With r2SCAN+rVV10, we obtain for a short-circuited Pt(111)/wurtzite Al$_{0.67}$Sc$_{0.33}$N(0001)/Pt(111) capacitor (8 cation planes thick, ordered alloy with zigzag chains of the rarer cation, fcc Pt strained to fit the film, abrupt single-domain model, with Ru in place of the metal of the electrode's first plane at its top interface, polarized away from the top interface, planes counted from the interface that the polarization points away from) (remark: not checked against measurements; an electrode reconstructed) a mean cation Bader charge q$_{Bader}$ in cation plane 7 of 2.23 e and a mean cation Bader charge q$_{Bader}$ in cation plane 8 of 2.18 e.
Calculations on a wurtzite ZnO(0001) capacitor with Ti(0001) electrodes under short-circuit boundary conditions (8 cation planes thick, hcp Ti strained to fit the film, single domain, planes counted from the interface that the polarization points away from) with r2SCAN+rVV10 (remark: not checked against measurements; an electrode reconstructed; an interface reacted) yield a mean cation Bader charge q$_{Bader}$ in cation plane 7 of 0.95 e and a mean cation Bader charge q$_{Bader}$ in cation plane 8 of -0.24 e.
Calculations on tetragonal (P4mm) PbZr$_{0.5}$Ti$_{0.5}$O$_3$(001) sandwiched between short-circuited Ag(001) electrodes (16 cation planes thick, ending in (Zr,Ti)O2 below and PbO above, ordered alloy, fcc Ag strained to fit the film, single domain, polarized away from the top interface, planes counted from the interface that the polarization points away from) with r2SCAN+rVV10 (remark: not checked against measurements; an interface reacted) yield a mean cation Bader charge q$_{Bader}$ in cation plane 7 of 1.40 e, a mean cation Bader charge q$_{Bader}$ in cation plane 8 of 2.46 e, a mean cation Bader charge q$_{Bader}$ in cation plane 9 of 1.40 e, a mean cation Bader charge q$_{Bader}$ in cation plane 10 of 2.46 e, a mean cation Bader charge q$_{Bader}$ in cation plane 11 of 1.40 e and a mean cation Bader charge q$_{Bader}$ in cation plane 12 of 2.46 e.
Calculations on a shorted FeCAP made of (001)-oriented Pca21 Hf$_{0.5}$Zr$_{0.5}$O$_2$ and (100)-oriented, oxygen-terminated IrO$_2$ electrodes (8 cation planes thick, ordered alloy, rutile IrO2 strained to fit the film, abrupt single-domain model, polarization counted from cubic fluorite, with 1/2 O removed and 1/2 F added for each outermost cation at its top interface, polarized away from the top interface, planes counted from the interface that the polarization points away from) with r2SCAN+rVV10 (remark: not checked against measurements) yield a mean cation Bader charge q$_{Bader}$ in cation plane 7 of 2.66 e and a mean cation Bader charge q$_{Bader}$ in cation plane 8 of 2.62 e.